{"compound": "one Co atom on free-standing monolayer 1T-PtSe2 with two Se vacancies, one in each face and as close as they can be", "method": "rev-vdW-DF2 on r²SCAN+rVV10 geometries", "remark": "not checked against measurements; leaving the opening costs more", "barrier to pass through the sheet from where it lands [eV]": 0.80}
{"compound": "gas-phase DI channel e⁻ + MoCl3(NH2) → 2e⁻ + MoCl2(NH2)⁺ + Cl", "method": "B2GP-PLYP-D3(BJ)//ωB97X-D3(BJ)", "remark": "not checked against measurements", "thermochemical threshold energy at 0 K [eV]": 11.63}
{"compound": "Ru2Al3", "space_group": "#139", "system": "one O atom captured by the Al monovacancy, the lowest of the inequivalent Al sites, O next to 4 Al and 1 Ru, one Ru atom moved from its own site to a site of Al, including the vacancy's formation, O taken from O2 gas, removed Al referred to the pure element", "method": "PBEsol on rescaled r²SCAN geometries", "remark": "not checked against measurements", "solution energy (without zero-point energy) [eV]": 0.70, "solution energy (with zero-point energy from r2SCAN) [eV]": 0.72}
{"compound": "amorphous 2:1:1 indium-gallium-zinc oxide", "system": "O atom (bonded to 3 In and 1 Zn; to 2 In and 1 Zn without the defect; 3.70 Å from the defect) at an O vacancy (charge +2; the missing O was bonded to 1 In, 1 Ga and 1 Zn; nearest metals Ga at 2.1 Å, Zn at 2.1 Å, In at 2.3 Å, In at 3.7 Å and In at 3.8 Å)", "method": "HSE06 on r²SCAN geometries", "remark": "such values missed their lab check; a learned potential made the glass", "quadrupole coupling C_Q of ¹⁷O [MHz]": 5.11}
{"compound": "isolated system of one neutral magnesium atom and one neutral nickel atom", "system": "lowest electronic state found, head-on collision, by centre-of-mass energy", "method": "scalar-relativistic CCSD(T)", "remark": "not checked against measurements", "distance of closest approach (at 3000 eV) [Å]": 0.2875}
{"compound": "ZnTe", "system": "C at the Zn position", "method": "r²SCAN+rVV10", "Bader charge of the C atom (defect charge +2) [e]": -0.79, "Bader charge of the C atom (defect charge +1) [e]": -0.63, "Bader charge of the C atom (defect charge 0) [e]": -0.50, "Bader charge of the C atom (defect charge -2) [e]": -0.84, "Bader charge of the C atom (defect charge -3) [e]": -1.05}
{"compound": "SiF2I adsorbed on the Si-terminated (10-11) surface of hexagonal MoSi2", "method": "RPBE//rev-vdW-DF2", "remark": "the same calculation in rev-vdW-DF2 missed its lab check", "formation energy (against HF(g), SiH4(g), HI(g) and H2(g)) [eV]": -2.99}
{"compound": "gaseous AlCl2(NMe3)", "system": "name: dichloro(trimethylamine)aluminium", "method": "ωB97M-V//ωB97X-D3(BJ)", "Al 3s share of the orbital emptied by vertical ionization [%]": 37, "Al 3p share of the orbital emptied by vertical ionization [%]": 31, "Cl 3p share of the orbital emptied by vertical ionization [%]": 18, "share of the orbital emptied by vertical ionization that lies outside the free atoms' occupied shells [%]": 8, "root-mean-square radius of the orbital emptied by vertical ionization [Å]": 1.9}